Simulation summary

Q: What does ωB97X-D3(BJ) give for gaseous MoH(EtCp)2(NH2)?
A: The magnitude of the dipole moment is 1.71 D.

Q: What does r2SCAN-D4/SMD//B3LYP-D4 give for Si–O hydrolysis of SiF3-OPO(OH)2 (PSG cluster model) in pure water (3 additional explicit water molecules, pure water, associative mechanism) (remark: this method missed its lab check; the change with temperature is unreliable)?
A: The log10 of the reaction rate per bond in 1/s from the Eyring equation for pure water at 80 °C is 9.5 and the log10 of the reaction rate per bond in 1/s from the Eyring equation for pure water at 160 °C is 10.1.

Q: What does RPBE on r2SCAN geometries give for Mn migration by the vacancy mechanism in MoSi2 in I4/mmm (on Mo's site, paired with a vacancy of Mo) (remark: not checked against measurements; an upper bound; a lower path may be missing; activation energies built on it missed their lab check)?
A: The barrier to migration parallel to the (001) plane is 5.80 eV and the highest saddle-point energy for solute jumps, relative to the most stable solute–vacancy pair is 4.29 eV.

Task: estimate the optB88-vdW//rev-vdW-DF2 result for the dissociation step *CHCHCCHCHC → *CHCCHCHC + *CH on the (111) facet of Pt (remark: not checked against measurements).
Answer: Δ_rE for separately adsorbed species -0.11 eV

Task: estimate the r2SCAN result for the Co atom at the coherent Ir/Ru interface with Ir(111) ∥ Ru(0001) (0.77 nm² of interface per solute atom, supercell with 1:1 surface cells, rotation angle 0°, in-plane strains in Ru of 0.5% and 0.5%) (remark: this method missed its lab check; an idealized interface, with no sites tried inside the Ru; the conductor would break within itself first).
Answer: Rice-Wang strengthening energy per solute atom (positive = strengthening, negative = embrittling), solute remaining on the Ru surface 0.75 eV and areal change in interface separation energy caused by the solute, solute left on the Ru surface 0.16 J/m^2

Task: estimate the ωB97M-V/SMD//B3LYP-D4 result for aqueous Si–N bond cleavage in SiF3-NHSi(OH)3 (Si3N4 cluster model) by H2O with the assistance of H3PO4 (microsolvated by 3 extra waters, 1 mol/L etchant, associative route) (remark: this method missed its lab check).
Answer: electronic energy of the third intermediate (an adduct) with respect to the isolated reactants -125.0 kJ mol⁻¹, electronic energy of the 4th TS (H is transferred) minus the sum of the electronic energies of the isolated reactants -107.0 kJ mol⁻¹, E_rel of intermediate 4 (adduct, electronic energy, zero at isolated reactants) -106.7 kJ mol⁻¹, electronic energy of the fifth transition state relative to the separated reactants (2 H transfers) -58.4 kJ/mol, ΔE_elec of the adduct Int5 relative to infinitely separated reactants -58.5 kJ mol⁻¹ and SCF energy of TS6 relative to the separated reactants, Si-O bond rupture -59.9 kJ mol⁻¹

Task: estimate the DD-RSH-CAM result for W at the Mg position (WMg) in orthorhombic MgZnO2 in Pmc21 (ordered phase of the alloy).
Answer: PL FWHM (300 K, hole capture, initial charge +2) 0.79 eV

Q: What does RPBE//r2SCAN+rVV10 give for the ligand transfer F* + BCl3 → Cl* + BFCl2, which hands Cl to a top Ga atom (originally bonded to 5 F; already with 2 Cl in place of as many F) on fivefold-coordinated site on GaF3(01-12) (2.01 nm² supercell) (remark: not checked against measurements; other bonds change too)?
A: The overall reaction energy, separated reactants to separated products is 0.18 eV, the ΔE from separated reactants to adsorbed products, prior to desorption is 0.38 eV and the product desorption energy is -0.20 eV.

Q: What does r2SCAN give for a Ga atom (bonded to 4 O; 2.97 Å from the defect) at interstitial H (charge +1; as a hydroxyl; nearest metals Ga at 2.4 Å, Ga at 2.4 Å, Ga at 2.8 Å, Zn at 2.9 Å and Ga at 3.0 Å) in a-InGaZnO (In:Ga:Zn = 1:4:1) (remark: not checked against measurements; a learned potential made the glass; without the cell's charged background, about 0.2 eV higher per unit of positive charge; with the core hole its sign may differ)?
A: The initial-state Ga 1s core-level shift (CLS) from the mean Ga binding energy in the defect-free film is 0.21 eV and the change in the atom's initial-state Ga 1s binding energy on introducing the defect is -0.01 eV.

Task: estimate the HSE06 result for Co at the Ti position (CoTi) in antiferrodistortive SrTiO3 (charge +1, spin 1, about C1 symmetry, nucleus: O with 1 Co at 1.76 Å, 1 Ti at 2.25 Å and 4 Sr at 2.68 to 2.81 Å, 1.76 Å from the atom with the most spin) (remark: a lower, rearranged state exists; some of the distortion may be the host's own).
Answer: ¹⁷O isotropic hyperfine coupling constant -13.8 MHz, ¹⁷O dipolar hyperfine coupling T (A∥ = a_iso + 2T) 14.1 MHz, ¹⁷O nuclear quadrupole coupling e²Qq/h -5.49 MHz, EFG asymmetry parameter η 0.06, atomic spin population (Voronoi partitioning) 0.255 electrons and s contribution to the site's PAW-sphere spin magnetisation 0.005 electrons

Q: What does RPBE give for Zn substituting for Al at the Σ3 (112)[1-10] symmetric tilt grain boundary in IrAl with the CsCl structure (0.88 nm² per solute atom) (remark: not checked against measurements)?
A: The Rice-Wang change in work of separation per solute atom, solute at its most stable site on either fracture surface (negative if embrittling) is 0.07 eV.

Q: What does r2SCAN with half a core hole give for an O atom (of a hydroxyl; neighbours Zn at 2.00 Å (which has 4 O), In at 2.26 Å (5 O), In at 2.40 Å (5 O); H at 0.983 Å; 0.98 Å from the defect) at interstitial H (charge +1; as a hydroxyl; nearest metals Zn at 2.6 Å, In at 2.7 Å, In at 3.0 Å, In at 3.0 Å and In at 3.0 Å) in a-InGaZnO (In:Ga:Zn = 2:1:1) (broadening of 1 eV, energy axis shifted so the ZnO peak matches experiment) (remark: such values missed their lab check; a learned potential made the glass; includes a lasting rearrangement of the glass)?
A: The O K-edge onset energy (σ = 0.25 Mb) is 533.03 eV, the center of gravity of the O K-edge absorption from 528 to 548 eV is 539.96 eV, the oxygen K-edge absorption peak energy (1st of 2 peaks) is 539.8 eV and the O K-edge XAS peak position (peak 2 of 2) is 545.6 eV.